- amorphous indium gallium zinc oxide with an atomic ratio of In:Ga:Zn = 1:1:2, O atom (bonded to 2 In and 2 Zn; 3.54 Å from the defect) at an O vacancy (charge +2; the missing O was bonded to 1 Ga and 3 Zn; nearest metals Zn at 2.1 Å, Zn at 2.3 Å, Ga at 2.9 Å, Zn at 2.9 Å and Zn at 3.4 Å): HSE06 on r2SCAN geometries (remark: such values missed their lab check; a learned potential made the glass) ¹⁷O QCC (C_Q) 1.78 MHz
- bare tungsten (110) substrate, band of the bend of CH bonded to two C and W (mixed with the C-C stretch of CH bonded to two C and W; the 7th highest in wavenumber of 7 such; 3 modes per cell) at the reacting site after the step aniline → NHPh* + H* (aniline dissociates at a bond to H), 1.1 nm² cell: DFT (PBEsol) (remark: such values missed their lab check in r2SCAN+rVV10; the product may have lower forms) intensity-weighted harmonic frequency ΣI_iω_i/ΣI_i 694 cm⁻¹
- gaseous VH(vinyl)3⁺, rearranged, cation of: hydridotrivinylvanadium: ωB97M-V//ωB97X-D3(BJ) ground-state multiplicity 3
- Si(111), with one CH3 on each top Si atom, surface C atom (bonded to 3 H, and to C of the adsorbate; 2.5 Å above the adsorbate-free surface's top heavy atom) beside reacted C2H4 (turned into C3H7 (with CH3 from the slab, on Si)), coverage 0.87 per nm²: r2SCAN+rVV10 (remark: other products may be lower) carbon–hydrogen bond length 1.09 Å, C–C bond distance to the adsorbed species 1.52 Å
- gas-phase dissociative electron attachment e⁻ + LaCl2(OEt) → LaCl(OEt) + Cl⁻: B2GP-PLYP-D3(BJ)//ωB97X-D3(BJ) (remark: not checked against measurements) thermodynamic threshold energy at 0 K 1.73 eV
- TiAlN2 (I41/amd, no. 141), phosphorus interstitial (P_{i}), most stable site, P taken from P2 gas: r2SCAN+rVV10 on rescaled r2SCAN geometries (remark: not checked against measurements; the small cell strains the interstitial, raising its energy) heat of solution without zero-point correction 6.59 eV, heat of solution with the ZPE correction calculated in r2SCAN 6.65 eV
- wurtzite AlN (P63mc), interstitial Ti, charge +2, 2 unpaired electrons, no free-carrier scattering, 1e20 defects/cm³, averaged over directions: PBEsol (partly with r2SCAN force constants) + T-matrix and Boltzmann transport (remark: the same calculation in r2SCAN missed its lab check on dopants that give free carriers; the defect's scattering is probably a little low; leaves out scattering by the defect's spin or reorientation) relative lowering of the 300 K lattice thermal conductivity 57 %, extra thermal resistivity at T = 300 K 4.3 m K/kW
- surface reaction HCOOH* → HCO* + OH* on Ir(211) precovered with 1.6 (Cp)/nm², 1.82 nm² cell: r2SCAN+rVV10//rev-vdW-DF2 (remark: the same calculation in rev-vdW-DF2 missed its lab check on clean surfaces' barriers) reaction barrier measured from the adsorbed reactant 0.40 eV, activation energy of the reverse reaction from the separately adsorbed products 1.33 eV
- Pd2Si (P-62m, no. 189), palladium monovacancy (V_{Pd}): DFT (r2SCAN) (remark: not checked against measurements; the crystal distorts easily, so it may depend on the cell) migration volume along c 4.0 Å³
- individual Ni atom on the (211) surface of Mo: transition-state theory on RPBE with r2SCAN+rVV10's prefactor (remark: the same calculation in r2SCAN+rVV10 missed its lab check on barriers) surface-diffusion hop rate per path, second-lowest-barrier direction, 25 °C 3.9e-08 s⁻¹, surface-diffusion hop rate per path, second-lowest-barrier direction, 100 °C 0.00038 s⁻¹, surface-diffusion hop rate per path, second-lowest-barrier direction, 250 °C 13 s⁻¹, surface-diffusion hop rate per path, second-lowest-barrier direction, 400 °C 4400 s⁻¹
- the aqueous cleavage of the Si-O bond of SiF-O at a corner of the cube Si8O12, whose other corners bear H (a cluster model of SiO2) by HF2⁻, 3 further explicit waters, etchant at 1 mol/L, associative path: ωB97M-V/C-PCM//B3LYP-D4 (remark: this method missed its lab check) largest free energy barrier at 25 °C measured from the reactants or any preceding minimum 49.4 kJ/mol, base-10 logarithm of the per-bond Eyring rate in s⁻¹ at 25 °C and an etchant concentration of 1 mol L⁻¹ 4.1
- carbon diffusion in the Cu lattice: DFT (PBEsol) (remark: the same calculation in r2SCAN missed its lab check) energy of C in the substitutional position above its ground-state configuration there 1.09 eV, interstitial carbon energy relative to the most stable carbon state there 0.00 eV
- hexagonal 2H-WSe2 (P63/mmc) with W sites 4.17% occupied by Ti (6.7×10²⁰ dopants/cm³), bulk layered crystal, periodic array of neutral dopants, at the undoped r2SCAN+rVV10 lattice: r2SCAN on r2SCAN+rVV10 geometries (remark: not checked against measurements) spin-orbit correction to the Fermi level's depth below the valence band maximum of the undoped host with rigid bands at the same hole density -0.048 eV
- anatase TiO2, fluorine–yttrium complex (F_{O}–Y_{Ti}), charge +1, spin 1/2, about C2v symmetry, nucleus: O with 2 Ti at 2.13 to 2.14 Å and 1 Y at 2.33 Å, with the most spin: hybrid DFT (HSE06) (remark: a lower, rearranged state exists) ¹⁷O principal hyperfine coupling constant (smallest in magnitude) 80.4 MHz, oxygen-17 hyperfine interaction tensor eigenvalue with the middle absolute value 83.0 MHz, largest-magnitude principal value of the ¹⁷O hyperfine tensor -310 MHz, core-polarization contribution to the ¹⁷O isotropic hyperfine coupling constant 112 MHz
- gaseous IrOI, name: iodooxoiridium: binary-encounter-Bethe (BEB) theory on G0W0 levels//ωB97X-D3(BJ) (remark: not checked against measurements; a ground state's spin is unsure; spin-contaminated) total electron impact ionisation cross-section at 10 eV 0.116 Å², total electron impact ionisation cross-section at 12 eV 1.04 Å², total electron impact ionisation cross-section at 15 eV 2.94 Å², total electron impact ionisation cross-section at 20 eV 5.89 Å², total electron impact ionisation cross-section at 30 eV 9.57 Å², total electron impact ionisation cross-section at 50 eV 12.3 Å²
- reactant complex of the gas-phase ligand exchange NbH3Cp2 + AlCl3 → NbH3CpCl + AlCpCl2, singlet: ωB97X-D3(BJ) aluminum–carbon distance for the bond that the reaction forms 3.24 Å, bond order (Mayer) of the Al–C bond formed on going from reactants to products 0.03
- H2F3⁻-mediated Si–N bond breaking in the Si(OH)2F-NHSiH3 cluster model of silicon nitride in water, 3 further explicit waters, etchant at 1 mol/L, associative path: LC-ωPBE-D3(BJ)/SMD//B3LYP-D4 (remark: this method missed its lab check; the change with temperature is unreliable; ωB97M-V's Si-N barriers are far below those from measured etch rates) base-10 logarithm of the per-bond Eyring rate in s⁻¹ at 80 °C and an etchant concentration of 1 mol L⁻¹ 3.7
- WC (P-6m2), B trapped at a vacancy of C: r2SCAN+rVV10 on rescaled r2SCAN geometries (remark: not checked against measurements) log10 of the vacancy concentration per host atom required to trap 50% of the B at 100 °C -35.8, log10 of the vacancy concentration per host atom required to trap 50% of the B at 400 °C -20.0, log10 of the vacancy concentration per host atom required to trap 50% of the B at 800 °C -12.7
- amorphous indium gallium zinc oxide with an atomic ratio of In:Ga:Zn = 3:1:1, O atom (bonded to 1 In, 1 Ga and 1 Zn; 2.82 Å from the defect) at an O vacancy with one H 3.4 Å away (charge -1; as H on metal; the missing O was bonded to 2 In, 1 Ga and 1 Zn; the metals nearest to the vacant site are In at 1.9 Å, In at 1.9 Å, In at 2.5 Å, Zn at 2.5 Å and Ga at 3.3 Å): HSE06 on r2SCAN geometries (remark: such values missed their lab check; a learned potential made the glass; metals trap two of the electrons, and in HSE06 such forms are almost never as stable as charge +1) ¹⁷O QCC (C_Q) 4.25 MHz
- amorphous In-Zn oxide (In:Zn = 1:2), O atom (neighbours Zn at 1.83 Å (which has 4 O), Zn at 1.89 Å (4 O), Zn at 1.95 Å (4 O), Zn at 2.13 Å (5 O)), defect-free, quenched sample 6, 1 eV broadening, energy scale calibrated to ZnO's measured peak: LAK with a full core hole on r2SCAN geometries (remark: not checked against measurements; a learned potential made the glass) maximum cross-section σ_max of the 1st of 4 O K-edge absorption peaks 1.08 Mb, O K-edge absorption cross section at the 2nd of 4 peaks 0.90 Mb, O K-edge XANES intensity at the top of peak 3 of 4 (as a cross section) 0.44 Mb, σ_abs at the 4th of 4 O K-edge maxima 0.47 Mb
- HfZrO4 (Pc, no. 7), tungsten–hydrogen complex (W_{Hf}–H_{i}), polar orthorhombic phase, Hf and Zr in alternate (001) planes, charge -2, spin 1/2, about C1 symmetry, nucleus: O with 2 Zr at 2.03 to 2.15 Å and 1 Hf at 2.12 Å, 3.25 Å from the atom with the most spin: r2SCAN on HSE06 geometries quadrupolar coupling constant χ of oxygen-17 1.72 MHz, N↑ − N↓ in the atom's Voronoi cell 0.015 electrons
- oxygen vacancy (V_O) in the vicinity of the GeO2/Ge(001) interface, 5.1 Å into the amorphous GeO2 from interface 2, total charge 0, reaction: Ge-Ge + H2O → Ge-OH + H-Ge: DFT (r2SCAN) (remark: one path at one site in one model; may include a change elsewhere in the stack; the top is that of the reactants' approach, before the bond breaks; only H's modes are counted, with one too many at the saddle; not checked against measurements) change in forward barrier height due to zero-point energy, for hydrogen -0.004 eV, change in forward barrier height due to zero-point energy, deuterated -0.003 eV, ΔZPE‡_rev (H) 0.089 eV, ZPVE correction to the reverse reaction barrier with D 0.063 eV, ΔE_ZPE (reaction, H) -0.093 eV, change in reaction energy due to zero-point energy, deuterated -0.066 eV
- van der Waals bilayer of monolayer H-MoTe2 on polar monolayer Ga2Te3 in the α-In2Se3 structure, 2×2 on √3×√3 cells, rotated by 30°, the polar layer strained to fit, the polar layer's dipole towards H-MoTe2, which lies on its fourfold side: optB86b-vdW (remark: not checked against measurements; rough, as the gap is nearly or fully closed) calculated bandgap energy 0.07 eV
- HO2⁻-induced Si–O scission in Si(OSiH3)2(OH)-OH (a cluster mimicking SiO2) in aqueous medium via a pathway that preserves the reagent's O–O bond, 3 further explicit waters, etchant at 1 mol/L, associative path: ωB97M-V/SMD//B3LYP-D4 (remark: this method missed its lab check; in ωB97M-V/SMD it lies below a neighboring minimum, so is no barrier from that side) relative free energy of the second transition structure (H transfer) at 25 °C, with the sum of the isolated reactants set to zero 39.5 kJ/mol
- InAs (F-43m, no. 216), under a constant hydrostatic pressure of 4 GPa, in tension along [111], other stresses relaxed, stress and strain counted from the hydrostatic state: DFT (r2SCAN) transverse strain ε⊥ orthogonal to [1-10] and the load under an applied tensile strain of 1% -0.3 %, transverse strain ε⊥ orthogonal to [1-10] and the load under an applied tensile strain of 2.5% -0.7 %, transverse strain ε⊥ orthogonal to [1-10] and the load under an applied tensile strain of 5% -1.3 %, transverse strain ε⊥ orthogonal to [1-10] and the load under an applied tensile strain of 7.5% -1.8 %, transverse strain ε⊥ orthogonal to [1-10] and the load under an applied tensile strain of 10% -2.3 %, transverse strain ε⊥ orthogonal to [1-10] and the load under an applied tensile strain of 12.5% -2.7 %
- a-InGaZnO4 (cooling rate 270 K/ps), O atom (neighbours Ga at 1.86 Å (which has 4 O), Zn at 2.05 Å (4 O), In at 2.18 Å (6 O), In at 2.36 Å (6 O); 2.58 Å from the defect) at an O vacancy (charge 0; the missing O was bonded to 1 In, 2 Ga and 1 Zn; nearest metals In at 1.2 Å, Ga at 1.7 Å, Ga at 2.3 Å, Zn at 2.6 Å and In at 3.6 Å), 1 eV broadening, energy scale calibrated to ZnO's measured peak: r2SCAN with a full core hole (remark: not checked against measurements; a learned potential made the glass) maximum cross-section σ_max of the 1st of 3 O K-edge absorption peaks 1.39 Mb, O K-edge absorption cross section at the 2nd of 3 peaks 0.78 Mb, O K-edge XANES intensity at the top of peak 3 of 3 (as a cross section) 0.72 Mb
- NbSi2 (P6222, no. 180), nickel diffusion via vacancies, on Nb's site, paired with a vacancy of Nb: DFT (r2SCAN) Bader charge of Ni in the lowest-energy configuration -0.13 e, Ni magnetic moment in the lowest-energy configuration 0 μ_B, ground-state relaxation volume -10.8 Å³, d_min(Ni-Si) in the lowest-energy configuration 2.51 Å, d_min(Ni-Nb) in the lowest-energy configuration 3.17 Å
- amorphous Si3N4 with one added Hf atom, charge +1, Fermi level at mid-gap, mean over cells' lowest sites: DD-PBE0 on r2SCAN geometries (remark: not checked against measurements; a learned potential made the glass; the guest binds to a flaw of the glass in some cells; charge or spin leaves the guest in some cells) E_sol vs. isolated Hf atom -6.15 eV
- Si vacancy near the interface of SiO2 on the (11-20) face of 4H-SiC, 5.3 Å into the 4H-SiC from interface 1, at a site bonded to 4 C: DFT (r2SCAN) (remark: one site in one model; a metastable level in HSE06; the defect moves or rebonds away from this site; the same calculation in HSE06 missed its lab check) E(+1/0) − EV in terms of the 4H-SiC valence band edge 1.63 eV, E(0/-1) − EV in terms of the 4H-SiC valence band edge 1.13 eV
- Mg- and Mo-codoped o-HfO2 (Pca2₁), Mg at 6.25% and Mo at 6.25% of the cation sublattice, stress-free, one quasi-random Hf28Mg2Mo2O64 cell: HSE06 on r2SCAN+rVV10 geometries (remark: not checked against measurements) calculated bandgap energy (counting any defect levels) 3.12 eV
- amorphous indium-zinc oxide (1:5 In:Zn), O atom (bonded to 4 Zn at 1.92 to 2.03 Å) (the higher in coupling of 2 such), defect-free, quenched sample 3: LAK on r2SCAN geometries (remark: such values missed their lab check; a learned potential made the glass; the sign means little, as η is near 1) ¹⁷O QCC (C_Q) -1.55 MHz
- Si0.5Ge0.5(100) with Si–OH and Ge–H on every dimer, alternating sides along the dimer row, F atom (in C5H2F6O2; bonded to C; one of 6 alike) of reacted hexafluoroacetylacetone (enol) (inserted into a surface Ge-Si bond), coverage 0.82 per nm²: r2SCAN ΔSCF on r2SCAN+rVV10 geometries (remark: its lab check passed, but had no case like this; one random arrangement of the alloy; other products may be lower) F 1s binding energy (referenced to the vacuum level of the adsorbate-free surface, calibrated to one measured line) 692.41 eV